{"formula": "Cs2Rb3KF6", "sg": "C2/m, no. 12", "xc": "r2SCAN", "conduction-band effective mass [m₀]": 0.48}
{"formula": "C4H14I6N2Pb", "sg": "P2_1/c, no. 14", "xc": "r2SCAN+rVV10", "conduction-band effective mass [m₀]": 0.49}
{"formula": "SrCo(CO3)2", "sg": "P-1, no. 2", "xc": "r2SCAN+U", "conduction-band effective mass [m₀]": 47.00}
{"formula": "Sr5PbTe6", "sg": "C2/m, no. 12", "xc": "r2SCAN+rVV10", "conduction-band effective mass [m₀]": 0.38}